DFT results

compound  space group  system  functional  remark  surface formation energy [J/m2]
Au4Sn2Bi3  C2/m  (010) surface, 4.2 Å film  r2SCAN  -  0.38
Hf2CoNi6(001) slab  C2/m, No. 12  d_slab = 17.8 Å  HISS  doubtful: it includes the strain energy of another functional's geometry  2.51
RbHgSbSe3(001) slab  P2_1/c, No. 14  d_slab = 12.6 Å  HSE06  -  0.19
NiCu2Si  I-4m2  (100) surface, 7.2 Å film  r²SCAN+rVV10  -  2.00
HfMnIrRh(110) slab  F-43m, No. 216  d_slab = 8.9 Å  r2SCAN  doubtful: it includes the strain energy of another functional's geometry  2.08
Zr6In2N  Fm-3m  (111) surface, 5.1 Å film  r2SCAN  -  1.63
CoGa2Al6(001) slab  Immm, No. 71  d_slab = 12.4 Å  MACE-MPA-0 (machine-learned potential)  -  0.82
BaSrSi(110) slab  F-43m, No. 216  d_slab = 8.2 Å  r2SCAN  -  0.57
LaYO3  P6/mmm  (10-11) surface, 4.0 Å film  PBEsol  -  0.66
PdAuIn4(101) slab  P4/mmm, No. 123  d_slab = 11.1 Å  vdW-DF3-opt2  doubtful: it includes the strain energy of another functional's geometry  0.77
Sc5SnBi4(110) slab  I4/m, No. 87  d_slab = 19.8 Å  HSE06  doubtful: it includes the strain energy of another functional's geometry  0.81
SrAgO2(110) slab  C2/m, No. 12  d_slab = 14.3 Å  MACE-MPA-0 (machine-learned potential)  -  0.96
LaSbP2  Cm  (010) surface, 15.9 Å film  PBEsol  doubtful: the cells may differ in a second way, such as a distortion that only some of them made, so their differences needn't come from the stated change  0.86
V2IrC  R3m  (11-20) surface, 8.5 Å film  HSE06  doubtful: it includes the strain energy of another functional's geometry  3.42
Sc2PBi  P63/mmc  (11-20) surface, 9.4 Å film  PBEsol  -  1.25
RbFeO6I  P312  (11-20) surface, 5.0 Å film  CHGNet 0.3.0+D3(BJ) (machine-learned potential)  -  0.70
SrCaNb2O6(100) slab  I-42m, No. 121  d_slab = 11.2 Å  HSE12s  doubtful: it includes the strain energy of another functional's geometry  1.35
MoAl4  I4/m  (100) surface, 16.4 Å film  LDA  doubtful: it includes the strain energy of another functional's geometry  1.99
MgScNi(10-10) slab  P-62m, No. 189  d_slab = 12.1 Å  r²SCAN+rVV10  -  1.43
Ti2C(100) slab  Pnma, No. 62  d_slab = 9.9 Å  PBEsol  -  2.86
BaPdCuSb2(100) slab  P4/nmm, No. 129  d_slab = 4.7 Å  PET-MAD-S 1.6 (machine-learned potential)  -  0.64
InGaPSb(010) slab  Cm, No. 8  d_slab = 6.3 Å  PBEsol  -  0.56
Sn2AsTe(11-20) slab  R-3m, No. 166  d_slab = 8.4 Å  WC  doubtful: it includes the strain energy of another functional's geometry  0.39
ScCu2Si(001) slab  Cmcm, No. 63  d_slab = 12.6 Å  r²SCAN+D3(BJ)-ATM  doubtful: it includes the strain energy of another functional's geometry  2.05